* orthorhombic calcium iodide (Pnnm), neutral Ca interstitial, 24-atom supercell: r²SCAN maximum host-atom displacement Δr_max 0.118 Å
* hexagonal NbMoS2Se2 (P-6m2), neutral vacancy on the Mo sublattice, 24-atom supercell: PBE+D3(BJ) D(E) averaged from about 0.4 eV below to about 0.4 eV above EF 0.681 states/eV per atom
* cubic RuCoAl2 (Fm-3m), Sn replacing Al, 1 in every 16 substituted: GGA-PBEsol (remark: doubtful) substitution energy E_sub 1.2 eV
* trigonal Cd2SeTe (P3m1), (11-20) surface plane, 8.9 Å thick layer: HSE06@PBE computed lowest direct band-gap energy E_dir 2.169 eV